Computed values

We ran GW (G0W0 from r²SCAN) on monoclinic Al4SiO8 (space group #12) and found that its calculated least direct gap is 8.22 eV, its quasiparticle weight at valence top is 0.81 and its quasiparticle weight at conduction bottom is 0.86. When Al4SiO8 (mullite, Pbam) is measured, the band gap is 7.7 eV (single crystal, electron energy loss).